Relaxed structures from a DFT study of Cu on In's site at the In core of the perfect 60° dislocation in InP (F-43m)

They can include metastable forms and reference structures, such as a clean host or a free molecule. Learned potentials proposed many of the starting structures, and made any amorphous part.

The defect in the dipole's cell (CuIn287P288, charge +2, net moment 1 μB), relaxed in r2SCAN:
576
Lattice="19.6787 -20.5315 -0.9592 23.5939 20.5315 0.4259 0 0 16.707" pbc="T T T"
P 25.776 -0.468 -0.319
In 28.126 0.445 -0.315
P 23.939 -3.845 -0.065
In 19.057 -2.969 -0.077
P 16.707 -3.871 0.029
In 26.358 -2.988 -0.047
P 21.713 -7.253 0.118
P 29.083 -7.204 0.137
In 24.122 -6.407 0.088
P 31.563 -3.621 0.079
P 21.504 -17.535 0.212
In 23.963 -16.657 0.203
P 24.131 -14.092 0.223
In 26.579 -13.26 0.229
P 26.639 -10.676 0.19
In 21.78 -9.815 0.197
In 29.075 -9.814 0.216
In 16.914 -6.411 0.2
In 31.513 -6.263 0.187
P 11.419 -0.636 0.214
In 16.801 -16.678 0.273
P 16.946 -14.124 0.337
In 19.343 -13.239 0.261
P 19.379 -10.681 0.258
In 14.633 -9.84 0.393
P 14.557 -7.31 0.401
In 12.061 -3.086 0.437
In 34.145 -2.953 0.412
P 12.253 -10.693 0.534
In 9.826 -6.617 0.64
P 42.114 -0.466 0.589
In 37.452 0.446 0.614
P 34.926 -0.438 0.66
P 7.411 -7.328 0.767
P 9.802 -4.127 0.805
P 37.985 2.963 0.772
In 5.352 -2.932 0.934
In 33.501 4.117 0.857
In 35.869 7.326 0.882
P 31.185 3.23 1.03
P 33.452 6.612 0.994
P 6.029 -0.445 1.137
In 1.297 0.466 1.107
In 31.015 10.685 1.108
In 8.553 0.395 1.164
Cu 30.88 1.122 1.216
P 9.208 2.899 1.195
In 28.664 7.353 1.192
P 28.618 9.879 1.215
In 11.792 3.613 1.284
P 11.772 6.252 1.258
P 26.318 6.412 1.307
In 14.189 7.205 1.323
P 14.209 9.817 1.257
P 21.487 9.808 1.343
In 16.644 10.666 1.325
In 23.885 10.685 1.309
P 23.951 13.245 1.346
P 16.723 13.252 1.326
In 26.342 14.15 1.298
P 16.862 2.956 1.448
In 26.478 3.863 1.356
P 19.118 6.386 1.386
In 21.524 7.245 1.373
In 19.169 14.086 1.368
P 19.394 16.653 1.436
P 26.543 16.701 1.397
In 21.851 17.541 1.439
P 14.922 -0.544 1.476
P 24.126 2.954 1.481
In 19.273 3.823 1.48
In 17.274 0.41 1.634
P 22.174 -0.461 1.732
P 29.515 -0.44 1.74
In 24.549 0.42 1.737
P 20.282 -3.845 2.032
In 22.672 -2.988 1.997
P 27.694 -3.806 2.072
In 15.5 -2.995 2.099
In 30.149 -2.909 2.112
P 25.375 -7.246 2.188
In 20.494 -6.398 2.2
In 27.799 -6.382 2.208
In 20.344 -16.659 2.304
P 20.517 -14.101 2.345
In 22.936 -13.232 2.311
P 22.989 -10.666 2.287
P 30.275 -10.732 2.318
In 25.413 -9.82 2.271
P 18.111 -7.27 2.29
P 32.728 -7.18 2.305
P 17.922 -17.574 2.351
In 15.805 -13.233 2.435
In 18.192 -9.82 2.351
P 15.809 -10.694 2.472
In 13.364 -6.483 2.502
In 35.196 -6.402 2.453
P 13.219 -3.961 2.507
P 35.376 -3.816 2.503
In 11.048 -9.911 2.64
In 37.893 -3.003 2.566
P 11.015 -7.401 2.712
P 38.518 -0.484 2.706
In 40.985 0.431 2.681
In 34.3 0.796 2.742
In 6.282 -6.442 2.872
In 8.77 -3.172 2.919
In 36.949 3.935 2.875
P 6.372 -3.907 3.005
P 34.504 3.255 3.006
P 37.005 6.458 2.963
In 29.969 3.984 3.136
In 32.245 7.369 3.105
P 2.433 -0.429 3.189
In 4.901 0.468 3.221
P 5.469 2.994 3.249
P 29.874 6.512 3.249
P 32.218 9.884 3.178
P 9.518 -0.731 3.283
In 7.981 3.798 3.277
P 8.1 6.379 3.282
In 10.566 7.183 3.333
In 13.004 10.731 3.332
In 27.443 10.726 3.313
In 13.574 0.283 3.447
P 13.139 2.85 3.396
P 27.68 2.987 3.443
P 15.454 6.368 3.428
In 25.121 7.269 3.398
P 17.862 9.807 3.42
P 25.069 9.822 3.391
In 20.283 10.66 3.432
P 27.48 13.265 3.376
In 22.779 14.107 3.442
In 15.561 3.786 3.505
P 22.739 6.39 3.465
In 17.878 7.231 3.464
P 20.363 13.227 3.452
P 23.006 16.666 3.52
In 25.425 17.587 3.495
P 20.525 2.964 3.586
In 22.911 3.835 3.551
In 28.185 0.476 3.708
P 18.546 -0.454 3.764
P 25.826 -0.457 3.836
In 20.927 0.423 3.783
P 23.941 -3.842 4.11
In 19.056 -2.971 4.099
In 26.358 -2.982 4.117
P 16.705 -3.874 4.206
P 21.715 -7.252 4.295
P 29.086 -7.202 4.313
In 24.124 -6.405 4.263
P 31.564 -3.606 4.276
P 21.505 -17.535 4.386
In 16.796 -16.68 4.445
In 23.963 -16.656 4.378
P 24.132 -14.091 4.399
In 26.579 -13.259 4.405
In 19.341 -13.239 4.438
P 19.379 -10.682 4.436
P 26.64 -10.675 4.367
In 21.78 -9.814 4.374
In 29.076 -9.812 4.393
In 16.911 -6.414 4.377
In 31.514 -6.252 4.373
P 11.419 -0.638 4.39
P 16.944 -14.126 4.514
In 14.626 -9.847 4.571
P 14.553 -7.316 4.578
In 12.061 -3.088 4.614
In 34.157 -2.915 4.573
P 12.245 -10.706 4.713
In 9.825 -6.618 4.817
P 42.121 -0.469 4.756
In 37.421 0.441 4.803
P 7.41 -7.331 4.943
P 34.875 -0.393 4.86
P 37.981 2.956 4.949
P 9.801 -4.128 4.982
In 5.352 -2.932 5.111
In 35.856 7.31 5.072
In 33.413 4.086 5.177
P 33.438 6.587 5.184
P 6.028 -0.445 5.314
In 8.552 0.395 5.341
In 1.301 0.466 5.279
P 31.08 3.178 5.272
In 28.668 7.339 5.339
In 31.014 10.682 5.282
P 9.208 2.899 5.371
P 11.772 6.253 5.435
P 14.209 9.818 5.436
P 28.621 9.867 5.382
In 11.792 3.613 5.461
In 26.478 3.857 5.522
P 26.32 6.406 5.479
In 14.189 7.205 5.5
In 21.524 7.245 5.55
P 21.487 9.807 5.52
In 16.644 10.666 5.503
In 23.885 10.685 5.485
P 23.951 13.244 5.523
P 16.724 13.252 5.503
In 19.17 14.086 5.542
In 26.342 14.15 5.476
P 16.862 2.956 5.625
P 24.126 2.953 5.648
P 19.118 6.386 5.562
P 19.394 16.652 5.608
P 26.542 16.7 5.574
In 21.852 17.539 5.614
P 14.921 -0.544 5.653
In 19.274 3.823 5.655
In 17.273 0.41 5.811
P 22.182 -0.46 5.899
P 29.325 -0.435 5.91
In 24.559 0.42 5.878
P 20.282 -3.845 6.208
P 27.682 -3.81 6.245
In 22.672 -2.988 6.172
In 15.5 -2.995 6.275
In 30.124 -2.901 6.304
In 31.385 0.878 6.283
In 25.413 -9.82 6.447
P 25.374 -7.246 6.364
In 20.493 -6.398 6.376
In 27.799 -6.386 6.384
P 17.923 -17.573 6.523
In 20.344 -16.659 6.478
P 20.518 -14.101 6.521
In 22.936 -13.232 6.487
P 22.99 -10.666 6.464
P 30.277 -10.73 6.495
In 18.192 -9.819 6.528
P 18.111 -7.269 6.466
P 32.73 -7.175 6.485
In 15.806 -13.231 6.614
P 15.81 -10.693 6.649
In 35.197 -6.39 6.625
In 13.364 -6.483 6.679
P 13.219 -3.961 6.684
P 35.377 -3.804 6.667
In 37.895 -3.005 6.74
In 11.049 -9.909 6.818
In 40.994 0.431 6.845
P 11.016 -7.399 6.889
P 38.534 -0.491 6.864
In 6.282 -6.444 7.048
In 8.77 -3.172 7.096
In 34.009 0.703 7.056
In 36.952 3.931 7.057
P 37.013 6.455 7.144
P 6.372 -3.908 7.182
P 34.563 3.172 7.205
In 32.253 7.382 7.292
P 2.432 -0.427 7.365
In 4.9 0.469 7.397
P 5.47 2.995 7.425
In 29.908 4.061 7.363
P 29.863 6.566 7.431
P 32.217 9.894 7.358
P 9.518 -0.731 7.46
In 7.981 3.799 7.453
P 8.101 6.381 7.458
In 10.566 7.185 7.51
In 13.005 10.735 7.51
In 27.446 10.717 7.483
P 27.481 13.258 7.55
In 13.573 0.283 7.625
P 13.14 2.85 7.573
P 27.648 2.999 7.638
P 15.454 6.368 7.605
P 22.741 6.388 7.64
In 17.878 7.231 7.641
In 25.123 7.268 7.571
P 17.863 9.807 7.597
P 25.07 9.821 7.565
In 20.283 10.661 7.609
P 20.362 13.229 7.629
In 22.778 14.107 7.618
In 15.562 3.786 7.682
In 22.913 3.832 7.725
P 23.005 16.667 7.696
In 25.423 17.59 7.671
P 20.527 2.963 7.761
P 18.551 -0.453 7.938
P 25.757 -0.48 8.019
In 20.935 0.423 7.954
In 28.075 0.485 7.954
P 23.933 -3.849 8.287
In 19.056 -2.971 8.275
In 26.35 -2.996 8.297
In 24.121 -6.41 8.44
P 16.706 -3.873 8.382
P 26.642 -10.672 8.543
P 21.712 -7.255 8.471
P 29.09 -7.196 8.49
In 31.517 -6.235 8.548
P 31.576 -3.579 8.451
P 21.507 -17.535 8.56
In 16.805 -16.68 8.624
In 23.965 -16.655 8.554
P 24.133 -14.09 8.575
In 26.581 -13.258 8.581
In 19.344 -13.239 8.615
P 19.379 -10.682 8.612
In 21.78 -9.816 8.55
In 29.078 -9.808 8.57
In 16.911 -6.414 8.554
P 11.419 -0.637 8.568
P 16.949 -14.126 8.691
In 14.625 -9.848 8.748
P 14.554 -7.317 8.755
In 12.061 -3.087 8.791
In 34.195 -2.904 8.761
P 12.245 -10.708 8.89
P 42.116 -0.465 8.931
In 9.825 -6.617 8.994
P 35.013 -0.431 9.049
In 37.468 0.435 8.974
P 7.41 -7.328 9.12
P 38.002 2.955 9.126
P 9.801 -4.128 9.159
In 35.855 7.307 9.248
In 5.351 -2.931 9.286
In 33.439 4.074 9.312
P 31.081 3.198 9.44
P 33.438 6.579 9.362
P 6.027 -0.443 9.491
In 8.552 0.396 9.517
In 1.298 0.467 9.455
P 9.207 2.9 9.548
In 28.659 7.351 9.537
In 31.013 10.686 9.463
In 11.792 3.614 9.637
P 11.772 6.254 9.612
P 14.21 9.819 9.613
P 28.617 9.877 9.565
In 26.341 14.151 9.648
In 26.456 3.869 9.722
P 19.12 6.385 9.738
P 26.313 6.415 9.662
In 14.19 7.206 9.677
In 21.526 7.244 9.726
P 21.487 9.807 9.696
In 16.644 10.67 9.678
In 23.886 10.684 9.66
P 23.951 13.244 9.699
P 16.723 13.257 9.677
In 19.169 14.089 9.719
P 26.541 16.702 9.749
P 14.924 -0.543 9.829
P 16.865 2.956 9.801
P 24.113 2.952 9.833
In 19.277 3.822 9.832
P 19.393 16.654 9.786
In 21.851 17.543 9.79
In 17.277 0.41 9.986
P 22.167 -0.464 10.083
P 29.318 -0.424 10.084
In 24.538 0.421 10.079
P 20.279 -3.847 10.385
P 27.679 -3.808 10.424
In 22.669 -2.991 10.35
In 31.42 0.857 10.351
P 25.375 -7.246 10.541
In 15.501 -2.995 10.451
In 30.12 -2.897 10.474
P 22.991 -10.665 10.64
In 25.415 -9.82 10.624
P 18.11 -7.271 10.643
In 20.492 -6.399 10.553
In 27.799 -6.385 10.561
P 17.939 -17.574 10.698
In 20.354 -16.658 10.655
P 20.522 -14.1 10.697
In 22.939 -13.23 10.664
P 30.276 -10.729 10.672
In 18.192 -9.82 10.704
P 32.73 -7.171 10.659
In 15.805 -13.234 10.788
P 15.809 -10.695 10.825
In 35.199 -6.396 10.806
In 13.365 -6.482 10.855
P 13.219 -3.96 10.861
P 35.386 -3.816 10.858
In 37.899 -2.999 10.92
In 11.049 -9.909 10.994
In 41.005 0.43 11.033
P 11.016 -7.4 11.065
P 38.557 -0.491 11.055
In 6.281 -6.438 11.224
In 34.033 0.675 11.164
In 36.944 3.922 11.224
In 8.77 -3.17 11.272
P 37.013 6.448 11.318
P 6.372 -3.903 11.358
P 34.556 3.156 11.364
P 2.428 -0.426 11.543
In 32.254 7.378 11.466
P 32.218 9.891 11.535
P 9.519 -0.729 11.636
In 4.897 0.469 11.574
P 5.468 2.995 11.602
In 7.98 3.799 11.63
In 29.919 4.042 11.558
P 8.1 6.381 11.635
P 29.866 6.554 11.611
P 13.141 2.85 11.749
In 10.566 7.185 11.687
P 25.068 9.823 11.744
In 13.004 10.737 11.685
In 27.439 10.732 11.66
P 27.478 13.27 11.726
In 13.575 0.283 11.8
P 27.647 3.004 11.82
P 15.456 6.368 11.78
P 22.737 6.389 11.819
In 17.879 7.233 11.817
In 25.118 7.27 11.756
P 17.863 9.809 11.772
In 20.284 10.662 11.785
P 20.362 13.23 11.806
In 22.778 14.11 11.795
In 25.423 17.589 11.848
P 20.526 2.963 11.942
In 15.563 3.786 11.858
In 22.912 3.834 11.913
P 23.003 16.669 11.873
P 18.548 -0.454 12.118
In 20.93 0.423 12.139
In 28.097 0.497 12.15
P 25.773 -0.471 12.201
P 23.934 -3.847 12.465
In 19.056 -2.971 12.453
In 26.349 -2.991 12.477
P 21.713 -7.253 12.648
In 24.122 -6.408 12.617
P 16.706 -3.873 12.559
P 31.571 -3.581 12.622
P 21.506 -17.534 12.742
In 23.964 -16.656 12.734
P 26.641 -10.673 12.721
In 21.781 -9.815 12.727
In 29.078 -9.809 12.747
P 29.089 -7.197 12.667
In 16.911 -6.414 12.73
In 31.516 -6.236 12.723
P 11.42 -0.635 12.744
In 16.815 -16.679 12.792
P 24.133 -14.09 12.753
In 26.58 -13.258 12.759
In 19.346 -13.238 12.79
P 19.38 -10.681 12.788
P 16.952 -14.125 12.865
In 14.625 -9.848 12.923
P 14.554 -7.317 12.931
In 34.185 -2.902 12.935
In 12.062 -3.085 12.967
P 12.246 -10.71 13.065
P 42.12 -0.466 13.121
In 37.448 0.434 13.141
In 9.826 -6.614 13.17
P 34.979 -0.421 13.215
P 7.41 -7.323 13.295
P 9.802 -4.125 13.335
P 38.015 2.95 13.287
In 35.854 7.304 13.417
In 5.351 -2.93 13.464
In 33.43 4.06 13.465
P 33.439 6.568 13.535
In 1.301 0.467 13.638
P 31.082 3.177 13.635
In 31.013 10.692 13.635
P 6.026 -0.443 13.668
In 8.55 0.395 13.693
P 9.207 2.9 13.725
In 28.651 7.368 13.7
P 28.614 9.891 13.735
In 11.792 3.613 13.813
P 11.772 6.253 13.788
P 26.315 6.411 13.841
P 14.21 9.816 13.786
In 23.885 10.687 13.839
In 26.342 14.151 13.829
In 26.476 3.861 13.922
P 19.119 6.387 13.916
In 14.19 7.204 13.852
In 21.525 7.246 13.906
P 21.487 9.809 13.874
In 16.645 10.667 13.856
P 23.95 13.247 13.876
P 16.725 13.252 13.857
In 19.17 14.088 13.897
P 26.541 16.702 13.927
P 14.923 -0.542 14.006
P 16.863 2.956 13.979
P 24.124 2.956 14.015
In 19.274 3.823 14.01
P 19.393 16.654 13.967
In 21.851 17.542 13.97
In 17.275 0.411 14.165
P 22.177 -0.46 14.262
P 29.313 -0.422 14.28
In 24.551 0.424 14.262
In 22.672 -2.987 14.529
P 20.282 -3.844 14.562
P 27.68 -3.808 14.601
In 15.502 -2.993 14.628
In 30.119 -2.891 14.644
P 25.374 -7.246 14.718
In 20.494 -6.397 14.729
In 27.798 -6.385 14.737
In 20.345 -16.659 14.836
In 22.937 -13.232 14.842
P 22.99 -10.666 14.817
P 30.276 -10.732 14.848
In 25.413 -9.82 14.801
P 18.112 -7.268 14.819
P 32.731 -7.181 14.829
In 31.355 0.903 14.762
P 17.923 -17.571 14.882
P 20.519 -14.101 14.875
In 18.195 -9.817 14.88
In 15.812 -13.228 14.961
P 15.813 -10.69 15
In 13.367 -6.48 15.031
In 35.197 -6.397 14.982
P 13.22 -3.958 15.037
P 35.376 -3.812 15.037
In 37.892 -3.005 15.1
In 11.052 -9.903 15.167
P 11.018 -7.395 15.241
P 38.531 -0.49 15.232
In 40.992 0.433 15.213
In 34.02 0.699 15.318
In 6.282 -6.441 15.403
In 8.771 -3.171 15.449
In 36.981 3.935 15.379
P 6.372 -3.906 15.535
P 34.601 3.161 15.502
P 37.02 6.458 15.49
In 32.253 7.392 15.628
P 2.431 -0.427 15.723
In 29.932 4.1 15.729
P 32.22 9.904 15.707
P 9.519 -0.73 15.813
In 4.9 0.469 15.753
P 5.469 2.994 15.781
In 7.98 3.799 15.808
P 8.1 6.38 15.812
P 29.857 6.602 15.778
In 27.444 10.723 15.844
P 13.139 2.85 15.926
In 10.566 7.183 15.863
In 25.121 7.273 15.932
P 25.068 9.825 15.921
In 13.005 10.73 15.858
P 27.48 13.263 15.905
In 13.574 0.283 15.977
P 27.686 2.978 16.001
In 15.561 3.786 16.035
P 15.454 6.368 15.958
P 22.74 6.389 15.996
In 17.878 7.231 15.995
P 17.863 9.807 15.95
In 20.283 10.662 15.963
P 20.362 13.229 15.983
In 22.778 14.108 15.973
In 25.424 17.589 16.026
P 20.525 2.965 16.118
In 22.912 3.834 16.09
P 23.005 16.668 16.051
P 18.549 -0.452 16.295
In 20.932 0.424 16.315
